Computed values

PBE run on Sr2ZrRuO6 (C2/m), -2.4% uniaxial strain along [001], other dimensions held (remark: doubtful) finished: strain energy = 7.453 meV/atom
LDA run on Sn2SSe3 (P3m1), +2% biaxial strain in the (0001) plane, other dimensions held finished: strain energy = 8.659 meV/atom, ⟨σ∥⟩ (tension positive) = 2.739 GPa
PBE run on HfSiO4 (R-3m), -0.75% biaxial strain in the (0001) plane finished: strain energy = 1.192 meV/atom, ⟨σ∥⟩ (tension positive) = -1.033 GPa
GFN1-xTB (tight binding) run on Ti2CN (P4/mmm), +3% biaxial strain in the (001) plane, other dimensions held finished: strain energy = 29.96 meV/atom, ⟨σ∥⟩ (tension positive) = 15.11 GPa
PBEsol run on Al2NP (P3m1), -1.2% biaxial strain in the (10-10) plane finished: strain energy = 2.861 meV/atom, ⟨σ∥⟩ (tension positive) = -2.728 GPa
LDA run on MgZnO2 (P3m1), +3% biaxial strain in the (0001) plane, other dimensions held finished: strain energy = 20.40 meV/atom, ⟨σ∥⟩ (tension positive) = 8.985 GPa
PBE+D3(BJ) run on 1T-SnSe2, +2.4% biaxial strain in the (0001) plane finished: strain energy = 9.160 meV/atom, ⟨σ∥⟩ (tension positive) = 2.345 GPa
MACE-MPA-0 (machine-learned potential) run on BaTiO3 (Amm2), +3.6% biaxial strain in the (001) plane finished: strain energy = 29.24 meV/atom, ⟨σ∥⟩ (tension positive) = 8.872 GPa
PET-MAD-S 1.6 (machine-learned potential) run on SnSi3C2Ge2 (P3m1), +1% biaxial strain in the (0001) plane finished: strain energy = 2.347 meV/atom, ⟨σ∥⟩ (tension positive) = 2.188 GPa
r2SCAN run on In4Ga2P3As3 (Cm), +1% uniaxial strain along [001] finished: strain energy = 0.512 meV/atom, axial stress under uniaxial loading (tensile positive) = 0.685 GPa
PET-MAD-S 1.6+D3(BJ) (machine-learned potential) run on TiBr4 (C2/c), -1.2% biaxial strain in the (001) plane finished: strain energy = 0.624 meV/atom, ⟨σ∥⟩ (tension positive) = -0.299 GPa
PET-OMat-S (machine-learned potential) run on Fe2Co3Ni3 (P-4m2), +1% biaxial strain in the (001) plane, other dimensions held finished: strain energy = 2.552 meV/atom, ⟨σ∥⟩ (tension positive) = 3.658 GPa
PET-OMat-S (machine-learned potential) run on InNbO2Te2 (P2_1), +2% uniaxial strain along [001] finished: strain energy = 1.064 meV/atom, axial stress under uniaxial loading (tensile positive) = 0.767 GPa
PBEsol run on WTe2, 2D form, +1.6% uniaxial strain in its plane, at right angles to a shortest lattice vector, other dimensions held finished: strain energy = 2.494 meV/atom, uniaxial membrane stress (negative in compression) = 1.495 N/m
PET-OMat-S (machine-learned potential) run on high quartz (SiO2), +2.4% biaxial strain in the (10-10) plane, other dimensions held finished: strain energy = 15.30 meV/atom, ⟨σ∥⟩ (tension positive) = 7.019 GPa
MACE-MPA-0 (machine-learned potential) run on NiPb3P4 (I-42m), -1% biaxial strain in the (100) plane finished: strain energy = 0.341 meV/atom, ⟨σ∥⟩ (tension positive) = -0.219 GPa